Calculated properties

Compound	Case	Functional	Remark	Initial-state contribution to the O 1s binding energy shift from the average over O atoms in the defect-free film [eV]	Initial-state contribution to the O 1s binding energy shift, referenced to the same atom with no defect present [eV]
amorphous InGaZnO4 (cooled at 3 K/ps)	O atom (neighbours Ga at 1.84 Å (which has 4 O), Ga at 1.85 Å (4 O), Zn at 2.06 Å (5 O); H at 2.27 Å; 2.27 Å from the defect) at an O vacancy holding one H (charge -1; as H on metal; the missing O was bonded to 3 In; nearest metals In at 1.9 Å, In at 1.9 Å, In at 2.0 Å, Zn at 2.9 Å and Ga at 3.5 Å)	r²SCAN	not checked against measurements; a learned potential made the glass; metals trap two of the electrons, and in HSE06 such forms are almost never as stable as charge +1; includes a lasting rearrangement of the glass; without the cell's charged background, about 0.2 eV higher per unit of positive charge; with the core hole its sign may differ	-0.08	-0.70